First-principles data

PBEsol predicts that Al4 Cu1 Ni3 (Cmmm, no. 65) has a formation energy per atom of -0.57 eV per atom. rVV10 gives Lu3ScC2Cl4 (Pm) (remark: doubtful: it relaxed to a cell whose proportions differ from the given one's by over 8%) a formation energy per atom of -1.69 eV per atom. r2SCAN predicts that C2 In1 Sc4 Sn1 (P-6m2, no. 187) has a formation energy per atom of -0.78 eV per atom. PBEsol predicts that As1 Cd1 P3 Si2 Zn1 (P1, no. 1) has a formation energy per atom of -0.22 eV per atom. HSE06 gives Ca2 Cu3 (P-3m1, no. 164) a formation energy per atom of -0.07 eV per atom. SevenNet-0 (machine-learned potential) predicts that Al1 In1 Mg5 (P4/mmm, no. 123) has a formation energy per atom of 0.03 eV per atom. r2SCAN predicts that Y6AlGaC2 (Fm-3m) has a formation energy per atom of -0.61 eV per atom. HSE06 predicts that Mn1 W3 (Cmmm, no. 65) (remark: doubtful) has a formation energy per atom of 0.20 eV per atom. r2SCAN gives Bi5 Ga2 Sb1 Sn2 Zn2 (C2, no. 5) a formation energy per atom of 0.02 eV per atom. LDA predicts that Cd1 F6 In1 Rb1 (P312, no. 149) (remark: doubtful: it includes the strain energy of another functional's geometry) has a formation energy per atom of -2.62 eV per atom. BEEF-vdW gives Au1 In1 Ni1 (F-43m, no. 216) a formation energy per atom of 0.15 eV per atom. r2SCAN predicts that Hf1 O1 S1 Ti1 (R3m, no. 160) has a formation energy per atom of -1.95 eV per atom. LDA predicts that Ca1 Lu2 N1 Sb1 (P4/mmm, no. 123) (remark: doubtful: it includes the strain energy of another functional's geometry) has a formation energy per atom of -1.17 eV per atom. AM05 gives Mg2HgZn2Se5 (R3m) a formation energy per atom of -0.77 eV per atom. HSE06+D3(BJ) predicts that Hf1 In2 N2 (R-3m, no. 166) has a formation energy per atom of -0.63 eV per atom. PBEsol gives Ge1 Sc2 Se1 (P6_3/mmc, no. 194) a formation energy per atom of -1.29 eV per atom. LDA gives Al2 Bi1 P1 (Pmc2_1, no. 26) (remark: doubtful: it includes the strain energy of another functional's geometry) a formation energy per atom of -0.21 eV per atom. PBEsol gives Ca3 Ga3 Nb1 O14 Si2 (P321, no. 150) a formation energy per atom of -2.69 eV per atom. MS0 predicts that Ba2 F6 Sr1 (Immm, no. 71) has a formation energy per atom of -3.99 eV per atom. PBEsol predicts that As4 Ga1 N1 Sb4 (I-4, no. 82) has a formation energy per atom of 0.23 eV per atom. PBEsol gives Ag3 In2 Pd1 Zr2 (P-4m2, no. 115) a formation energy per atom of -0.34 eV per atom. r2SCAN predicts that ScNi4Ga (Cmmm) has a formation energy per atom of -0.44 eV per atom. r2SCAN predicts that S3 Si1 Zn1 (R-3, no. 148) has a formation energy per atom of -0.66 eV per atom. LDA predicts that Ni1 Pd1 Sn1 Zr1 (F-43m, no. 216) (remark: doubtful: it includes the strain energy of another functional's geometry) has a formation energy per atom of -0.63 eV per atom.